DFT results

According to r²SCAN, SrPd in Cmcm has a calculated band gap of 0.00 eV. At the r2SCAN+rVV10 level, Ag3Hg2In3Te8 in P-4 shows a magnetization M of 0.00 μB per atom. According to r²SCAN, zincite (zinc(II) oxide) has a ΔE<sub>f</sub> of -1.64 eV atom⁻¹. Experiment gives it a formation enthalpy of -350.5 kJ/mol, or -1.816 eV/atom (hexagonal, 298 K). At the PBEsol+DMFT at 600 K level, olivine lithium cobalt arsenate shows a minimum of the magnetic-ion character at the VBM and at the CBM (DMFT, 0 if gapless or if the gap is set by a wide band) of 26 %.